Computed values

At the r²SCAN ΔSCF on r²SCAN+rVV10 geometries level, a Fe atom (in FeHS; bonded to S, and to 2 O of the surface) of the adsorbed product of the step O-Fe(C5H5)* + H2S → O-Fe(SH)* + CpH (earlier: FeCp2 binds at O-H and loses Cp as CpH) on α-cristobalite SiO2(101) slab with single (Q3) silanols at a coverage of 4.9 nm⁻² (surface concentration Γ = 0.61 nm⁻²) (remark: not checked against measurements; the product may have lower forms; less sure, as electrons probably drifted into a level that the hole pulls down; about the mean of a spin-split line; functionals disagree widely; less sure for a transition metal in a compound) shows a core-level Fe 2p3/2 binding-energy shift (relative to Fe bonded to 10 C in gaseous FeCp2) of 2.41 eV and a final-state (screening) part of the Fe 2p3/2 shift (relative to Fe bonded to 10 C in gaseous FeCp2) of 0.30 eV.